| formula | space group | method | remark | me* [m_0] |
|---|---|---|---|---|
| tetragonal CsRbPb2I6 | P4/mmm | RPBE | - | 0.16 |
| trigonal ScBN2 | P3m1 | PW91 | doubtful | 0.98 |